[r²SCAN+rVV10] In2AlP3 (I-4m2): bulk modulus = 77 GPa